Calculated properties

compound; space group; theory; remark; energy relative to the composition-weighted average of CaGeTe2 and CaGeSe2 in their R-3m forms [meV/atom]
CaGeTeSe; P2/m; DFT-PBEsol; doubtful: the cell and its end members may not have kept one structure; 42.12